{"formula": "dissociation of surface-bound SiCl₃N(C(CH₃)(NCH₃))(CH₃) into surface-bound SiCl₂N(C(CH₃)(NCH₃))(CH₃) and Cl on Sc/Si-terminated ScSi(010) (axes c < a < b)", "xc": "r2SCAN+rVV10//rev-vdW-DF2", "remark": "the same calculation in rev-vdW-DF2 missed its lab check; no saddle, as the path falls straight to the products; a reactant or product has no intact minimum", "barrier along the proposed path, relative to the gas-phase reactant [eV]": -1.81}
{"formula": "surface reaction O₃* → O₂* + O* on the (211) face of rhodium at an initial methylcyclopentadienyl (MeCp) coverage of 1.7 nm⁻²", "case": "supercell area of 1.78 nm²", "xc": "RPBE//rev-vdW-DF2", "remark": "the layer has a lower arrangement that the search missed; no saddle was found on the path", "barrier along the proposed path, relative to the gas-phase reactant [eV]": -2.35}
{"formula": "bond scission in Al(CH₃)₂Cl* to give Al(CH₃)Cl* and CH₃* on the CoAl(110) slab terminated by Al and Co and precovered with cobalt at 17.6 atoms/nm²", "case": "supercell area of 0.91 nm²", "xc": "rev-vdW-DF2", "remark": "this method missed its lab check on clean surfaces' barriers; no saddle, as the path falls straight to the products; a reactant or product has no intact minimum; further bonds break past the saddle", "barrier along the proposed path, relative to the gas-phase reactant [eV]": -1.98}
{"formula": "splitting of surface-bound Si₂Cl₆ into adsorbed SiCl₂SiCl₃ and one chlorine adatom on the silicon-terminated (10-12) face of TaSi₂ precovered with 15.7 fluorine atoms per square nanometer", "case": "supercell area of 1.53 nm²", "xc": "RPBE//rev-vdW-DF2", "remark": "the layer has a lower arrangement that the search missed; the barrier may be far too high, as the path may not begin at the reactant's lowest pose; the surface itself rearranges; counts from the reactant's rearranged layer; the top may be too high, as its layer is in a higher form than the reactant's; the search may have missed a lower arrangement of the layer; may include a further rebuilding of the surface; no saddle was found on the path", "barrier along the proposed path, relative to the gas-phase reactant [eV]": 2.90, "peak energy shift ΔE_peak vs. the clean surface (proposed path, gas-referenced energies) [eV]": 1.75}
{"formula": "Al(CH₃)₃(ads) → Al(CH₃)₂(ads) + CH₃(ads) on O-covered Ru(0001), initial O coverage 9.8 atoms nm⁻²", "case": "supercell area of 1.02 nm²", "xc": "RPBE//rev-vdW-DF2", "remark": "any barrier to entering the layer is left out; no saddle, as the path falls straight to the products; the top lies below the separated reactants or products", "barrier along the proposed path, relative to the gas-phase reactant [eV]": -0.19}
{"formula": "Al(CH₃)₂Cl* ⟶ Al(CH₃)₂* + Cl* on a 3.1 nm⁻² Cp-precovered, Al-terminated RuAl(100) surface", "case": "supercell area of 1.61 nm²", "xc": "rev-vdW-DF2", "remark": "this method missed its lab check on clean surfaces' barriers; the barrier may be far too high, as the top wasn't joined to the reactant; any barrier to entering the layer is left out; no saddle, as the path falls straight to the products", "barrier along the proposed path, relative to the gas-phase reactant [eV]": -0.24}
{"formula": "the reaction MoCp2Cl2* → MoCpCl2* + (Cp)* on Mo(110) precovered with 5.7 CH3 per nm²", "case": "1.75 nm² cell", "xc": "RPBE//rev-vdW-DF2", "remark": "any barrier to entering the layer is left out; no saddle, and the path may rise further", "barrier along the proposed path, relative to the gas-phase reactant [eV]": 1.58}
{"formula": "reaction Mo((CH3)3CN)2(N(CH3)2)2* → Mo((CH3)3CN)2(N(CH3)2)* + N(CH3)2* on Si-terminated tetragonal MoSi2(112) precovered with 19.4 Mo per nm²", "case": "supercell area of 1.65 nm²", "xc": "optB88-vdW//rev-vdW-DF2", "remark": "the same calculation in rev-vdW-DF2 missed its lab check on clean surfaces' barriers; no saddle, as the path falls straight to the products; the top lies below the separated reactants or products", "barrier along the proposed path, relative to the gas-phase reactant [eV]": -6.08}